formula & symmetry & theory & remark & ΔH$_f$ [eV per atom] \\
\hline
AlSrB$_2$O$_6$ & R-3, no. 148 & HSE06 & - & -2.55 \\
Sc4P3S & Pm-3m & r²SCAN & - & -1.86 \\
Ti$_2$Si & Immm, no. 71 & mBEEF & doubtful: it includes the strain energy of another functional's geometry & -0.45 \\
AuCd5 & P-62m & HSE06 & doubtful: it includes the strain energy of another functional's geometry & -0.09 \\
GaIn$_3$S$_4$ & R3m, no. 160 & MACE-MPA-0+D3(BJ) (machine-learned potential) & - & -0.62 \\
Ca2YAuO6 & Fm-3m & r²SCAN & - & -2.13 \\
Ga$_2$ZnTa & P4/mmm, no. 123 & PET-OMAD-S (machine-learned potential) & - & -0.14 \\
Pd$_5$SbGe & P4/mmm, no. 123 & HSE06 & doubtful: it includes the strain energy of another functional's geometry & -0.64 \\
CdPbSe$_2$ & R3m, no. 160 & r²SCAN & - & -0.59 \\
Al$_3$Lu$_4$N$_7$ & R3m, no. 160 & r²SCAN & - & -1.61 \\
RuGa2Al6 & P-62m & HSE06 & - & -0.27 \\
Cu$_3$Ca$_2$ & P-3m1, no. 164 & WC & - & -0.03 \\
InAgTeSe & P1, no. 1 & BEEF-vdW & - & -0.24 \\
NiZnK$_4$Se$_4$ & C2/m, no. 12 & PBEsol & - & -0.82 \\
Y$_3$AsBi$_2$ & P-3m1, no. 164 & MACE-MPA-0 (machine-learned potential) & - & -1.10 \\
MnCa$_2$O$_3$ & Immm, no. 71 & BEEF-vdW & - & -2.54 \\